r²SCAN+rVV10 run on CsAuTe (No. 51) finished: energy above hull (E_hull) = 0.0 meV atom⁻¹, energy of cohesion = 3.16 eV atom⁻¹, volumetric mass density = 6.51 g cm⁻³, formation energy E_f calculated with spin–orbit coupling (SOC) = -0.774 eV atom⁻¹